Computed values

1. pyrite-type PdAs2(110) on a cubic BAs(110) substrate: r2SCAN+rVV10 shortest distance across 2.03 Å, interface dipole -0.41 eV
2. rhombohedral HgIn(10-14) on a defect chalcopyrite ZnIn2Se4(100) substrate: r2SCAN+rVV10 shortest distance across 2.69 Å, interface dipole -1.06 eV
3. hexagonal Hf(10-10) on a trigonal La2O2Se(01-11) substrate: r2SCAN+rVV10 shortest distance across 2.08 Å, interface dipole 1.84 eV
4. monoclinic Ni3Sn4(001) on a tetragonal PbClF(001) substrate: r2SCAN+rVV10 shortest distance across 2.30 Å, interface dipole -0.87 eV